amorphous In-Ga-Zn oxide (In:Ga:Zn = 4:2:3), O atom (bonded to 3 In and 1 Zn; 3.06 Å from the defect) at an O vacancy holding one H (charge -1; as H on metal; the missing O was bonded to 2 In and 2 Ga; nearest metals In at 1.5 Å, Zn at 1.7 Å, In at 2.3 Å, Ga at 2.8 Å and Ga at 3.7 Å) by HSE06 on r²SCAN geometries (remark: such values missed their lab check; a learned potential made the glass; metals trap two of the electrons, and in HSE06 such forms are almost never as stable as charge +1) → C_Q(¹⁷O) 2.12 MHz